Computed values

| compound | space group | system | theory | remark | formation energy from the elements [eV/atom] |
|---|---|---|---|---|---|
| CrTiTaC3 | Imm2 | - | SevenNet-0 (machine-learned potential) | - | -0.5 |
| Zn2Au4ScMg | R-3m | R-3m-type order, 50% pairs of dissimilar atoms | LDA | doubtful: it includes the strain energy of another functional's geometry | -0.5 |